DFT results

| compound | space group | functional | bulk modulus B [GPa] | experiment |
|---|---|---|---|---|
| Nb2Te4O13 | Pc | DFT-r2SCAN | 46 | - |
| Ca2LaRuO6 | Pc | DFT-r2SCAN | 141 | - |
| orthorhombic ZrSn$_{2}$Se$_{4}$ | Pbam, #55 | r2SCAN+rVV10 | 21 | - |
| rock-salt ZrN | Fm-3m | DFT-r2SCAN | 264 | bulk modulus = 248 GPa |